Calculated properties

* gaseous Ru(allyl)2(CO)2, name: bis(allyl)dicarbonylruthenium: binary-encounter-Bethe (BEB) theory on G0W0 levels//ωB97X-D3(BJ) (remark: not checked against measurements) total electron-impact ionization cross section at 70 eV 28.9 Å², total electron-impact ionization cross section at 100 eV 28.3 Å², total electron-impact ionization cross section at 200 eV 22.8 Å², total electron-impact ionization cross section at 500 eV 13.6 Å², total electron-impact ionization cross section at 1000 eV 8.28 Å²